formula, case, functional, harmonic wavenumber for a supercell of 64 lattice sites with single-k-point sampling [cm⁻¹]
c-silicon, "interstitial H atom adjacent to N on a lattice site (H_i–N_Si), charge 0, C3v symmetry, local vibrational mode: the 2nd highest of 3, 2-fold degenerate", PBEsol at r²SCAN's lattice, 680